Computed values

crystal; functional; calculated direct–fundamental bandgap difference (TASK) [eV]
spinel Li2MoO4; TASK; 0.07